Simulation summary

crystal & symmetry & method & formation energy per atom [eV per atom] \\
\hline
In$_{2}$PtY & No. 63 & r²SCAN & -0.89 \\
Ge$_{4}$S$_{5}$Tl$_{2}$ & No. 14 & vdW-DF3-opt2 & -0.31 \\